Calculated properties

Compound & Symmetry & Case & Theory & Remark & Result \\
\hline
PbZnSSe & P6$_{3}$mc & at 1 GPa & LDA & without LO-TO splitting & highest-frequency Γ mode without LO–TO splitting 292 cm-1 \\
ordered GaP$_{0.6}$Sb$_{0.4}$ & R3m & - & PET-OMAD-S (machine-learned potential) & - & ΔH$_{f}$ -0.22 eV per atom \\
ordered Ta$_{0.5}$Nb$_{0.5}$Ga & Pm & - & LDA & - & density of states N(E) averaged over approximately E$_{F}$ ± 0.4 eV 0.279 states/eV per atom; mixing enthalpy with respect to Cmcm NbGa and Cmcm TaGa -2.116 meV/atom \\
In$_{2}$Ga$_{3}$As$_{4}$Sb & R3m & +2% biaxial strain in the (0001) plane & r2SCAN & - & atomic volume 27.1 Å^3/atom \\